Sn4S5Se3 [Cm] / TPSS (remark: doubtful: it includes the strain energy of another functional's geometry) / enthalpy of formation -0.43 eV per atom
Ni3Ag4 [I4/mmm] / vdW-DF-C09 (remark: doubtful: it includes the strain energy of another functional's geometry) / enthalpy of formation 0.19 eV per atom
rhombohedral ordered Na<sub>0.5</sub>Li<sub>0.5</sub>NbO<sub>3</sub> [R3] / WC (remark: doubtful: it includes the strain energy of another functional's geometry) / enthalpy of formation -2.60 eV per atom
WReS<sub>4</sub>, free-standing 2D crystal / DFT (LDA) (remark: doubtful: it includes the strain energy of another functional's geometry) / enthalpy of formation -0.69 eV per atom
orthorhombic FeCoB<sub>2</sub> [Pmn2<sub>1</sub>] / DFT-PBE / enthalpy of formation -0.37 eV per atom
rhombohedral Ba<sub>2</sub>Au<sub>3</sub>Sb<sub>3</sub>O<sub>8</sub> [R32] / DFT-PBE / enthalpy of formation -1.02 eV per atom
CsCl-type MnHg [Pm-3m] / DFT-PBE / enthalpy of formation 0.28 eV per atom [experiment: formation enthalpy = -1 kcal/mol]
trigonal TiVCSn [P3m1] / PET-OMat-S (machine-learned potential) / enthalpy of formation 0.09 eV per atom
Sn3SSe5 [R3] / PBE+D3(BJ) / enthalpy of formation -0.39 eV per atom
tetragonal YPbPO [P4/mmm] / MACE-MPA-0 (machine-learned potential) / enthalpy of formation -1.29 eV per atom
Ga3Ge2 [P4/mbm] / optB88-vdW (remark: doubtful: it includes the strain energy of another functional's geometry) / enthalpy of formation 0.19 eV per atom
rock-salt lead(II) selenide [Fm-3m], R3m symmetry prior to optimization / PW91 (remark: doubtful: it includes the strain energy of another functional's geometry) / enthalpy of formation -0.58 eV per atom [experiment: formation enthalpy = -98.5 kJ/mol (298.15 K)]